At the r2SCAN+rVV10 level, Sn3Cu10 (space group P63/m, no. 176) shows a bulk modulus of 135 GPa.
According to r2SCAN, CoErC2 (space group Amm2, no. 38) has a bulk modulus of 188 GPa.
At the r2SCAN level, Ga16Sn7OsO32 (space group Cm) shows a bulk modulus of 64 GPa.
According to r2SCAN, Zr7PdO16 (space group P1, no. 1) has a bulk modulus of 140 GPa.
At the r2SCAN+rVV10 level, SnCdBr4 (space group C2/m, no. 12) shows a bulk modulus of 18 GPa.
At the r2SCAN+U level, FeMnY2O6 (space group P21/c, no. 14) shows a bulk modulus of 186 GPa.
According to r2SCAN+U, HgCo15C16O48 (space group R-3, no. 148) has a bulk modulus of 130 GPa.
At the PBEsol level, Sn3AgSr3 (space group C2/m, no. 12) shows a bulk modulus of 41 GPa.